{"compound": "Ba4 H10 Sn1", "space_group": "I4/m, no. 87", "method": "PET-MAD-S 1.6 (machine-learned potential)", "min. optical phonon freq. at Γ (imag. as negative) [cm-1]": -287.4}
{"compound": "Mg3 Pb2 S4 Se1", "space_group": "R3m, no. 160", "method": "PBEsol", "CBM effective mass [m0]": 0.71}